Computed values

With derived from perturbation theory for the dielectric response (r2SCAN), we obtain for PbCu2SnTe3 (Pnma) a mean Born charge of Pb of 5.16 e and a largest principal refractive index of 5.03.